First-principles data

compound	case	method	remark	SAM packing density with the lowest energy per adsorbate (2.98 vs 3.98 vs 4.47) [molecules/nm²]
bare wurtzite ZnO(10-10)	ordered monolayer of the amine C4H11N (R-NH2 → RNH2*, R = butyl)	optB88-vdW on rev-vdW-DF2 geometries	this kind of calculation missed its lab check	2.98